Calculated properties

| compound | space group | functional | remark | formation energy [eV/atom] |
|---|---|---|---|---|
| trigonal ordered Hg₀.₅Zn₀.₅O | P3m1 | GGA-PBE | doubtful: it includes the strain energy of another functional's geometry | -0.7 |
| cubic La₃Pb | Pm-3m | r2SCAN meta-GGA | - | -0.5 |
| trigonal CSi₅ | P3m1 | GGA-PBE | - | 0.3 |
| trigonal HfZr₂O₆ | P-3m1 | DFT-LDA | doubtful: it includes the strain energy of another functional's geometry | -3.9 |
| hexagonal WNbSe₄ | P-6m2 | DFT-LDA | doubtful: it includes the strain energy of another functional's geometry | -0.7 |
| tetragonal NiCuAl₂ | P4/mmm | PBE+D2 | doubtful: it includes the strain energy of another functional's geometry | -0.4 |
| monoclinic PtNi₂ | C2/m | DFT-LDA | doubtful: it includes the strain energy of another functional's geometry | 0.0 |
| cubic CdMgV₄O₈ | F-43m | DFT-LDA | - | -2.5 |